Simulation summary

Ru2Al3 in I4/mmm, No. 139, substitutional Ga impurity at the Al site (Ga_{Al}) (next to 9 Al and 5 Ru), 1 in every 27 substituted by DFT (PBEsol) => substitution energy 0.48 eV
HfSiO4 in F-43m, No. 216, (110) surface, 11.6-Å-thick slab by DFT (PBEsol) => surface energy 1.58 J/m²
ordered Cd0.5Hg0.5Se in P3m1, No. 156 by DFT (PBE) => volume 30.3 Å³ per atom
A15 Ta3Sb, neutral vacant Ta site (Va_{Ta}), 32-atom supercell by DFT (PBE) => density of states within about 0.4 eV of the Fermi level 0.581 states/eV per atom
ordered Mg0.25Zn0.75O in P3m1, No. 156, substitutional Au impurity at the Mg site (Au_{Mg}), 1 in every 4 substituted by DFT (PBE) => net spin moment of the cell 0.997 μB, largest spin moment on one atom 0.360 μB
cuprite (Cu2O), (111) surface, 10.0-Å-thick slab by DFT (LDA) (remark: doubtful: it includes the strain energy of another functional's geometry) => surface energy 1.14 J/m²
GeSi5 in I-4m2, No. 119, (100) surface, 5.8 Å film with H-terminated surfaces by DFT (PBEsol) => ionization potential 4.77 eV
Pd2Si in P31m, neutral Si vacancy (site 1 of 2), 27-atom cell, Si-rich by DFT (r2SCAN) (remark: doubtful: it includes the strain energy of another functional's geometry) => defect formation energy 2.24 eV
HfZrTaS6 in Cm, No. 8 by optB88-vdW (remark: doubtful: it includes the strain energy of another functional's geometry) => energy of formation -1.60 eV per atom
Hf2Zr2TiN5 in C2/m, No. 12, neutral vacant N site (Va_{N}) (next to 2 Hf, 1 Ti and 3 Zr), 30-atom supercell by DFT (r2SCAN) => density of states within about 0.4 eV of the Fermi level 0.369 states/eV per atom
NaMnSb in P4/nmm, No. 129, neutral antisite Sb on the Na sublattice (Sb_{Na}), 24-atom supercell, elemental reference states by DFT (PBEsol) => defect formation energy 1.31 eV
Pd3Zn in P63/mmc, neutral H interstitial, 24-atom cell by DFT (PBE) => largest shift of a host atom 0.026 Å
ZrNbO4 in P-4m2, neutral Nb vacancy, 24-atom cell, from the pure elements by PET-MAD-S 1.6 (machine-learned potential) => defect formation energy 2.61 eV
InGa2Al2As5 in Cm, Zn substituting for Ga (site 1 of 2), 1 in 6 by r2SCAN+D3(BJ) (remark: doubtful: it includes the strain energy of another functional's geometry) => substitution energy 0.71 eV
half-Heusler MnPtSb, (110) surface, 6.5-Å-thick slab by DFT (PBEsol) (remark: doubtful) => density of states within about 0.2 eV of the Fermi level 0.327 states/eV per atom, spin polarisation near the Fermi level 40.98 %
ordered Hf0.75Ti0.25C in Cmmm, No. 65, substitutional Zr impurity at the Ti site (Zr_{Ti}), 1 in every 4 substituted by AM05 (remark: doubtful: it includes the strain energy of another functional's geometry) => substitution energy -0.20 eV